{"formula": "gaseous InH3(NH3)", "case": "name: amminetrihydridoindium", "xc": "PBE0-D3(BJ)//ωB97X-D3(BJ)", "remark": "not checked against measurements", "vertical ionization energy [eV]": 9.44, "adiabatic IE to a weakly bound cationic complex of fragments [eV]": 7.75, "adiabatic electron affinity (optimised anion fragmented but still loosely held together) [eV]": 0.08, "vertical electron detachment energy of the weakly bound anionic fragment complex [eV]": 1.42}
{"formula": "gaseous TiCl3(SMe)", "case": "name: trichloro(methanethiolato)titanium", "xc": "ωB97M-V//ωB97X-D3(BJ)", "remark": "not checked against measurements", "vertical ionization energy [eV]": 9.73, "adiabatic IE [eV]": 9.23, "vertical EA [eV]": 2.33}
{"formula": "gaseous SbH2I", "case": "name: dihydridoiodoantimony", "xc": "PBE0-D3(BJ)//ωB97X-D3(BJ)", "remark": "not checked against measurements", "vertical ionization energy [eV]": 9.03, "adiabatic IE [eV]": 9.01, "adiabatic electron affinity EA_ad [eV]": 1.36}
{"formula": "gaseous TiF2(NMe2)2", "case": "name: bis(dimethylamido)difluorotitanium", "xc": "r²SCAN-D4//ωB97X-D3(BJ)", "remark": "not checked against measurements", "vertical ionization energy [eV]": 8.17, "adiabatic IE [eV]": 7.37, "adiabatic electron affinity EA_ad [eV]": 0.41, "VDE (anion) [eV]": 0.92}
{"formula": "gaseous CoF2(NH2)", "case": "name: amidodifluorocobalt", "xc": "PBE0-D3(BJ)//ωB97X-D3(BJ)", "remark": "not checked against measurements", "vertical ionization energy [eV]": 10.36, "vertical EA [eV]": 2.27}
{"formula": "gaseous Ir(acac)", "case": "name: (acetylacetonato)iridium", "xc": "r²SCAN-D4//ωB97X-D3(BJ)", "remark": "not checked against measurements", "vertical ionization energy [eV]": 6.88, "adiabatic IE [eV]": 6.85, "vertical EA [eV]": 0.53}
{"formula": "gaseous Ge(NMe2)3", "case": "name: tris(dimethylamido)germanium", "xc": "B2GP-PLYP-D3(BJ)//ωB97X-D3(BJ)", "remark": "not checked against measurements", "vertical ionization energy [eV]": 6.19, "adiabatic IE [eV]": 5.52, "vertical EA [eV]": 0.79, "adiabatic electron affinity EA_ad [eV]": 1.75, "VDE (anion) [eV]": 2.41}
{"formula": "gaseous Si(NHtBu)", "case": "name: (tert-butylamido)silicon", "xc": "PBE0-D3(BJ)//ωB97X-D3(BJ)", "remark": "not checked against measurements", "vertical ionization energy [eV]": 6.50, "adiabatic IE [eV]": 6.31}